Crystal  Space group  System  Method  Remark  Result
Pt3Sb  P6_3/mmc, hexagonal  -  r2SCAN+D3(BJ)+SOC  -  density of states within about 0.2 eV of the Fermi level 0.537 states/eV per atom
Sn2Cd2SSe3  R3m  -  MACE-MPA-0 (machine-learned potential)  -  shear modulus (Hill average) 17.98 GPa; Young's modulus (Hill average) 48.45 GPa; elastic constant C11 73.13 GPa; elastic constant C12 42.28 GPa; elastic constant C13 41.89 GPa; elastic constant C33 77.19 GPa
TaAs2  P4/nmm, tetragonal  -  r²SCAN  -  density of states within about 0.2 eV of the Fermi level 0.337 states/eV per atom; Drude plasma energy (mean over directions) 4.775 eV; Drude plasma energy (in the basal plane) 5.505 eV; Drude plasma energy (along c) 2.792 eV; resistivity times mean free path, ρλ (mean over directions) 15.79 10⁻¹⁶ Ω m²; resistivity times mean free path, ρλ (in the basal plane) 12.58 10⁻¹⁶ Ω m²
AlY2Si2  Immm, orthorhombic  -  r²SCAN  without LO-TO splitting  highest zone-center phonon frequency 364 cm-1
B3N2P  Imm2, orthorhombic  -  SCAN+rVV10  doubtful  hole mass (harmonic mean over directions) 0.369 m_e
YCdRbBr5Cl  P1, triclinic  -1% uniaxial strain along [001]  HSE06+BSE  -  binding energy of the lowest direct exciton 0.971 eV; energy of the lowest bright exciton 3.676 eV; refractive index at 589 nm with excitons 1.952
In2Ga4P3Bi3  P3m1, trigonal  -  PET-OMat-S (machine-learned potential)  -  shear modulus (Hill average) 18.73 GPa; Young's modulus (Hill average) 49.09 GPa; elastic constant C11 65.99 GPa; elastic constant C12 28.18 GPa; elastic constant C13 29.53 GPa; elastic constant C33 84.39 GPa
MoAs  P-6m2, hexagonal  -1% uniaxial strain along [0001]  rMS-RPBEl  -  resistivity times mean free path, ρλ (in the basal plane) 13.86 10⁻¹⁶ Ω m²; resistivity times mean free path, ρλ (along c) 10.63 10⁻¹⁶ Ω m²; energy relative to the unstrained cell 1.475 meV/atom; uniaxial stress, positive in tension -3.042 GPa
β-HfMo2O8  C2/c  +1.5% uniaxial strain along [100]  r²SCAN  without LO-TO splitting  highest zone-center phonon frequency 1022 cm-1
NaSrBa2  P4mm, tetragonal  -  PBEsol  -  volume 52.5 Å³/atom
SrO2  C2/c, monoclinic  -0.75% biaxial strain in the (001) plane  r²SCAN  -  computed smallest direct gap 3.864 eV
BaAuAgGe2  F222  -  HISS+SOC  -  density of states within about 0.4 eV of the Fermi level 0.309 states/eV per atom